DFT results

## As substituting for Si at the coincidence interface of B20 CoSi(001) with Ta-terminated WC-type TaN(0001), most stable site, one solute atom per 1.54 nm², matched at 8:21 surface cells, rotated by 0°, TaN strained by -0.5% and -1.5%
r2SCAN results
remark: an idealized interface, with no sites tried inside the TaN; the host has moments that may be an artifact; the interface was relaxed in a higher electronic state
solute-to-nearest-Co distance for the As solute: 2.32 Å
solute-to-nearest-Si distance for the As solute: 2.56 Å
solute-to-nearest-Ta distance for the As solute: 2.66 Å
atoms-in-molecules (AIM) charge of the As solute atom: -0.47 e
site volume of the As solute from Voronoi tessellation: 13.2 Å³

## MgO:Be (rock salt, 4 Be_Mg in 16 f.u.), one quasi-random cell, (111) film at +1% biaxial strain, space group P1, pseudocubic axes a ≤ b ≤ c
LDA results
remark: the same calculation in PBEsol on the r2SCAN+rVV10 structure missed its lab check; for one orientation of the dopants
ε∞,aa: 3.15
optical dielectric constant along the b axis: 3.15
optical dielectric constant along the c axis: 3.14